DFT results

With r²SCAN, we obtain for an O atom (bonded to 1 In and 2 Ga; 2.85 Å from the defect) at interstitial H (charge -1; as H on metal; nearest metals Ga at 1.6 Å, Ga at 2.9 Å, In at 3.4 Å, In at 3.4 Å and Ga at 3.5 Å) in amorphous In-Ga oxide (In:Ga = 1:5) (remark: not checked against measurements; a learned potential made the glass; usually not the lowest form at this charge; without the cell's charged background, about 0.2 eV higher per unit of positive charge; with the core hole its sign may differ) an initial-state oxygen 1s core-electron binding energy minus its mean value in the film without defects of 0.18 eV and an initial-state contribution to the O 1s binding energy shift, referenced to the same atom with no defect present of 0.02 eV.
Calculations on an O atom (bonded to 1 In and 2 Ga; 2.81 Å from the defect) at an O vacancy holding one H (charge -1; as H on metal; the missing O was bonded to 3 Ga; nearest metals Ga at 2.0 Å, Ga at 2.0 Å, Ga at 2.6 Å, In at 3.2 Å and Ga at 3.3 Å) in amorphous In-Ga oxide (In:Ga = 1:2) with r²SCAN (remark: not checked against measurements; a learned potential made the glass; metals trap two of the electrons, and in HSE06 such forms are almost never as stable as charge +1; without the cell's charged background, about 0.2 eV higher per unit of positive charge; with the core hole its sign may differ) yield an initial-state oxygen 1s core-electron binding energy minus its mean value in the film without defects of -0.25 eV and an initial-state contribution to the O 1s binding energy shift, referenced to the same atom with no defect present of -0.30 eV.
Calculations on an O atom (bonded to 2 In and 1 Ga; 3.01 Å from the defect) at an O vacancy holding one H (charge +1; as H on metal; the missing O was bonded to 2 In and 2 Ga; nearest metals Ga at 1.8 Å, Ga at 2.6 Å, In at 2.7 Å, Ga at 3.5 Å and Ga at 3.5 Å) in amorphous In-Ga-O with In:Ga = 2:1 with r²SCAN (remark: not checked against measurements; a learned potential made the glass; includes a lasting rearrangement of the glass; without the cell's charged background, about 0.2 eV higher per unit of positive charge; with the core hole its sign may differ) yield an initial-state oxygen 1s core-electron binding energy minus its mean value in the film without defects of 0.27 eV and an initial-state contribution to the O 1s binding energy shift, referenced to the same atom with no defect present of -0.01 eV.
With r²SCAN, we obtain for an O atom (bonded to 3 In; 2.54 Å from the defect) at an O vacancy holding two H (charge +2; as one H on metal and a hydroxyl; the missing O was bonded to 3 In and 1 Ga; nearest metals Ga at 2.0 Å, In at 2.1 Å, In at 2.2 Å, In at 2.4 Å and In at 3.6 Å) in amorphous In-Ga-O with In:Ga = 3:1 (remark: not checked against measurements; a learned potential made the glass; without the cell's charged background, about 0.2 eV higher per unit of positive charge; with the core hole its sign may differ) an initial-state oxygen 1s core-electron binding energy minus its mean value in the film without defects of -0.06 eV and an initial-state contribution to the O 1s binding energy shift, referenced to the same atom with no defect present of 0.40 eV.
Calculations on an O atom (bonded to 1 In and 2 Zn; 2.88 Å from the defect) at interstitial H (charge -1; as H on metal; nearest metals Zn at 1.7 Å, In at 2.2 Å, In at 2.4 Å, Zn at 3.1 Å and In at 3.1 Å) in amorphous In-Zn-O with In:Zn = 5:1 with r²SCAN (remark: not checked against measurements; a learned potential made the glass; usually not the lowest form at this charge; includes a lasting rearrangement of the glass; without the cell's charged background, about 0.2 eV higher per unit of positive charge; with the core hole its sign may differ) yield an initial-state oxygen 1s core-electron binding energy minus its mean value in the film without defects of -0.47 eV and an initial-state contribution to the O 1s binding energy shift, referenced to the same atom with no defect present of 0.07 eV.
With r²SCAN, we obtain for an O atom (neighbours Ga at 1.86 Å (which has 5 O), Ga at 1.87 Å (4 O), Zn at 1.94 Å (3 O); 2.48 Å from the defect) at an O vacancy with one H 2.8 Å away (charge -1; as H on metal; the missing O was bonded to 2 Ga and 1 Zn; the metals nearest to the vacant site are Ga at 1.5 Å, Ga at 1.5 Å, Zn at 2.6 Å, Ga at 3.5 Å and Zn at 3.5 Å) in amorphous Ga-Zn-O with Ga:Zn = 2:1 (remark: not checked against measurements; a learned potential made the glass; metals trap two of the electrons; without the cell's charged background, about 0.2 eV higher per unit of positive charge; with the core hole its sign may differ) an initial-state oxygen 1s core-electron binding energy minus its mean value in the film without defects of -0.77 eV and an initial-state contribution to the O 1s binding energy shift, referenced to the same atom with no defect present of -0.86 eV.
With r²SCAN, we obtain for an O atom (bonded to 1 In and 2 Ga; 3.45 Å from the defect) at an O vacancy (charge +2; the missing O was bonded to 2 In, 1 Ga and 1 Zn; nearest metals Zn at 2.3 Å, In at 2.5 Å, In at 2.7 Å, Ga at 2.9 Å and In at 3.1 Å) in amorphous oxide with a metal composition of In:Ga:Zn = 3:1:1 (remark: not checked against measurements; a learned potential made the glass; without the cell's charged background, about 0.2 eV higher per unit of positive charge; with the core hole its sign may differ) an initial-state oxygen 1s core-electron binding energy minus its mean value in the film without defects of 0.26 eV and an initial-state contribution to the O 1s binding energy shift, referenced to the same atom with no defect present of 0.24 eV.
Calculations on an O atom (bonded to 1 In and 3 Zn; 2.92 Å from the defect) at an O vacancy with one H 2.6 Å away (charge -1; as H on metal; the missing O was bonded to 2 In and 2 Zn; the metals nearest to the vacant site are In at 1.6 Å, In at 1.9 Å, Zn at 2.6 Å, Zn at 2.7 Å and Zn at 2.9 Å) in amorphous oxide with a metal composition of In:Ga:Zn = 5:1:6 with r²SCAN (remark: not checked against measurements; a learned potential made the glass; it may ionize in a larger cell; metals trap two of the electrons, and in HSE06 such forms are almost never as stable as charge +1; without the cell's charged background, about 0.2 eV higher per unit of positive charge; with the core hole its sign may differ) yield an initial-state oxygen 1s core-electron binding energy minus its mean value in the film without defects of -0.03 eV and an initial-state contribution to the O 1s binding energy shift, referenced to the same atom with no defect present of 0.23 eV.
Calculations on an O atom (bonded to 2 In and 1 Ga; 2.65 Å from the defect) at an O vacancy (charge +2; the missing O was bonded to 1 In, 2 Ga and 1 Zn; nearest metals In at 2.3 Å, Zn at 2.4 Å, Ga at 2.6 Å, Ga at 2.7 Å and Ga at 3.1 Å) in amorphous oxide with a metal composition of In:Ga:Zn = 3:2:1 with r²SCAN (remark: not checked against measurements; a learned potential made the glass; without the cell's charged background, about 0.2 eV higher per unit of positive charge; with the core hole its sign may differ) yield an initial-state oxygen 1s core-electron binding energy minus its mean value in the film without defects of 0.15 eV and an initial-state contribution to the O 1s binding energy shift, referenced to the same atom with no defect present of -0.04 eV.
With r²SCAN, we obtain for an O atom (bonded to 2 In and 2 Zn; 2.69 Å from the defect) at an O vacancy with one H 2.3 Å away (charge -1; as H on metal; the missing O was bonded to 1 In and 2 Ga; the metals nearest to the vacant site are Ga at 1.5 Å, Zn at 1.6 Å, Zn at 2.3 Å, Ga at 2.5 Å and Ga at 3.0 Å) in amorphous InGaZnO4 (remark: not checked against measurements; a learned potential made the glass; metals trap two of the electrons, and in HSE06 such forms are almost never as stable as charge +1; without the cell's charged background, about 0.2 eV higher per unit of positive charge; with the core hole its sign may differ) an initial-state oxygen 1s core-electron binding energy minus its mean value in the film without defects of 0.21 eV and an initial-state contribution to the O 1s binding energy shift, referenced to the same atom with no defect present of 0.12 eV.
Calculations on an O atom (bonded to 1 In, 2 Ga and 1 Zn; 3.27 Å from the defect) at interstitial H (charge -1; as a hydroxyl; nearest metals Zn at 2.2 Å, In at 2.4 Å, In at 2.6 Å, In at 2.8 Å and Ga at 3.3 Å) in amorphous In-Ga-Zn oxide (In:Ga:Zn = 2:3:1) with r²SCAN (remark: not checked against measurements; a learned potential made the glass; metals trap two of the electrons, and in HSE06 such forms are almost never as stable as charge +1; without the cell's charged background, about 0.2 eV higher per unit of positive charge; with the core hole its sign may differ) yield an initial-state oxygen 1s core-electron binding energy minus its mean value in the film without defects of 0.06 eV and an initial-state contribution to the O 1s binding energy shift, referenced to the same atom with no defect present of 0.10 eV.
With r²SCAN, we obtain for an O atom (bonded to 1 In and 3 Zn; 2.92 Å from the defect) at interstitial H (charge -1; as a hydroxyl; nearest metals Zn at 2.5 Å, Zn at 2.5 Å, In at 2.7 Å, In at 2.9 Å and Zn at 3.0 Å) in amorphous In-Zn-O with In:Zn = 1:2 (remark: not checked against measurements; a learned potential made the glass; it may ionize in a larger cell; metals trap two of the electrons, and in HSE06 such forms are almost never as stable as charge +1; includes a lasting rearrangement of the glass; without the cell's charged background, about 0.2 eV higher per unit of positive charge; with the core hole its sign may differ) an initial-state oxygen 1s core-electron binding energy minus its mean value in the film without defects of 0.12 eV and an initial-state contribution to the O 1s binding energy shift, referenced to the same atom with no defect present of 0.02 eV.
With r²SCAN, we obtain for an O atom (bonded to 1 Ga and 2 Zn; 3.05 Å from the defect) at an O vacancy (charge +2; the missing O was bonded to 1 Ga and 3 Zn; nearest metals Ga at 2.2 Å, Zn at 2.7 Å, Zn at 2.8 Å, Zn at 2.8 Å and Zn at 3.1 Å) in amorphous Ga-Zn oxide (Ga:Zn = 1:1) (remark: not checked against measurements; a learned potential made the glass; includes a lasting rearrangement of the glass; without the cell's charged background, about 0.2 eV higher per unit of positive charge; with the core hole its sign may differ) an initial-state oxygen 1s core-electron binding energy minus its mean value in the film without defects of -0.50 eV and an initial-state contribution to the O 1s binding energy shift, referenced to the same atom with no defect present of -0.03 eV.
With r²SCAN, we obtain for an O atom (bonded to 1 In and 2 Ga; 3.32 Å from the defect) at interstitial H (charge +1; as a hydroxyl; nearest metals Ga at 2.4 Å, Zn at 2.5 Å, Ga at 3.1 Å, Ga at 3.2 Å and Ga at 3.3 Å) in amorphous oxide with a metal composition of In:Ga:Zn = 1:4:1 (remark: not checked against measurements; a learned potential made the glass; includes a lasting rearrangement of the glass; without the cell's charged background, about 0.2 eV higher per unit of positive charge; with the core hole its sign may differ) an initial-state oxygen 1s core-electron binding energy minus its mean value in the film without defects of 0.14 eV and an initial-state contribution to the O 1s binding energy shift, referenced to the same atom with no defect present of -0.10 eV.
With r²SCAN, we obtain for an O atom (bonded to 1 Ga and 3 Zn; 3.14 Å from the defect) at an O vacancy holding one H (charge +1; as H on metal; the missing O was bonded to 4 Zn; nearest metals Zn at 1.8 Å, Zn at 1.9 Å, Zn at 2.6 Å, Zn at 2.7 Å and Zn at 3.1 Å) in amorphous Ga-Zn-O with Ga:Zn = 1:5 (remark: not checked against measurements; a learned potential made the glass; without the cell's charged background, about 0.2 eV higher per unit of positive charge; with the core hole its sign may differ) an initial-state oxygen 1s core-electron binding energy minus its mean value in the film without defects of 0.81 eV and an initial-state contribution to the O 1s binding energy shift, referenced to the same atom with no defect present of -0.01 eV.
Calculations on an O atom (bonded to 1 In and 2 Ga; 2.59 Å from the defect) at an O vacancy with one H 3.9 Å away (charge -1; as H on metal; the missing O was bonded to 2 Ga and 1 Zn; the metals nearest to the vacant site are Ga at 1.3 Å, Ga at 2.1 Å, In at 2.1 Å, Ga at 3.3 Å and Ga at 3.4 Å) in amorphous oxide with a metal composition of In:Ga:Zn = 1:2:1 with r²SCAN (remark: not checked against measurements; a learned potential made the glass; metals trap two of the electrons, and in HSE06 such forms are almost never as stable as charge +1; without the cell's charged background, about 0.2 eV higher per unit of positive charge; with the core hole its sign may differ) yield an initial-state oxygen 1s core-electron binding energy minus its mean value in the film without defects of -0.02 eV and an initial-state contribution to the O 1s binding energy shift, referenced to the same atom with no defect present of 0.07 eV.